DFT results

GaN, Li-Li pair (Li(i)–Li(Ga)), charge 0, spin 1/2, about Cs symmetry, nucleus: Li with 4 N at 1.85 to 2.29 Å, 1 Li at 2.03 Å and 3 Ga at 2.47 to 2.58 Å, part of the defect, 3.11 Å from the atom with the most spin by HSE => principal ⁷Li hyperfine value (smallest in size) 0.88 MHz, principal ⁷Li hyperfine value (middle in size) 1.52 MHz, principal ⁷Li hyperfine value (largest in size) 3.51 MHz